Computed values

Q: What does HSE06 give for Cs1 H2 O4 P1 (P21/m)?
A: The calculated lowest direct bandgap is 7.190 eV.

Task: estimate the PBE+U result for Ag2 O10 Sr2 V3 (Fmm2).
Answer: heat of formation -2.26 eV/atom